{"formula": "orthorhombic MgSi", "sg": "No. 62", "xc": "DFT (r2SCAN)", "ρλ figure of merit along the worst transport axis [×10⁻¹⁶ Ω m²]": 41.1}
{"formula": "triclinic CoLa2", "sg": "No. 2", "xc": "DFT (r2SCAN)", "ρλ figure of merit along the worst transport axis [×10⁻¹⁶ Ω m²]": 44.2, "current spin polarization [%]": 29}
{"formula": "triclinic GaIn2Au5", "sg": "No. 1", "xc": "DFT (r2SCAN)", "ρλ figure of merit along the worst transport axis [×10⁻¹⁶ Ω m²]": 14.7}
{"formula": "monoclinic Pt5As2", "sg": "No. 15", "xc": "DFT (r2SCAN)", "ρλ figure of merit along the worst transport axis [×10⁻¹⁶ Ω m²]": 23.7}